Compound & Symmetry & Theory & Result \\
\hline
Ca2PbNpO6 & R3, #146 & r2SCAN meta-GGA & volume per atom 16 Å3/atom \\
LiNb3O8 (lithium triniobate) & Cmcm, #63 & r²SCAN shifted to the HSE06 gap & refractive index along the a axis at 589 nm 2.01; refractive index nb at 589 nm 2.02; refractive index nc at 589 nm 2.11 \\